r²SCAN gives Y2FeB10 [Pbam, #55] a mean Bader charge (Y) of 1.94 e, a mean Bader charge (Fe) of 0.13 e and a mean Bader charge (B) of -0.40 e. r²SCAN predicts that BaCu2 [I4_1/amd, #141] has a mean Bader charge (Ba) of 1.18 e and a mean Bader charge (Cu) of -0.59 e. r²SCAN+U+rVV10 gives Tl2SrCrCl6 [P-1, #2] a mean Bader charge (Tl) of 0.77 e, a mean Bader charge (Sr) of 1.61 e, a mean Bader charge (Cr) of 1.41 e and a mean Bader charge (Cl) of -0.76 e. r²SCAN+U predicts that MgNiPdF6 [P4_2nm, #102] has a mean Bader charge (Mg) of 1.80 e, a mean Bader charge (Ni) of 1.51 e, a mean Bader charge (Pd) of 1.34 e and a mean Bader charge (F) of -0.77 e.